DFT results

We ran r2SCAN on the Ba-Ca-Mg compound BaCaMg in I4mm (+1% biaxial strain in the (110) plane) and found that its strain normal to the (110) plane is -0.390 %.
When Sn2BO3Br in P321 is calculated with r2SCAN, the hole mass (harmonic mean over directions) is 1.010 m_e.
When HgZn4Te5 in Imm2 is calculated with PBEsol, the formation energy is -0.34 eV per atom.
We ran HSE06 on the Fe-Ga-Al compound Fe3GaAl2 in P4/mmm (remark: doubtful: it relaxed to a cell whose proportions differ from the given one's by over 8%) and found that its density of states within about 0.2 eV of the Fermi level is 0.257 states/eV per atom, its spin polarisation near the Fermi level is -27.48 %, its elastic constant C11 is 93.99 GPa, its elastic constant C12 is 120.4 GPa, its elastic constant C13 is 77.05 GPa and its elastic constant C33 is 261.0 GPa.